We ran r²SCAN on orthorhombic Ba14SrPd [Amm2] and found that its 5p orbital population per Ba atom (occupied states) is 6.0, its mean energy of the filled barium 5p states measured from the Fermi level is -14.75 eV, its 4d orbital population per Pd atom (occupied states) is 9.7 and its mean energy of the filled palladium 4d states measured from the Fermi level is -2.60 eV.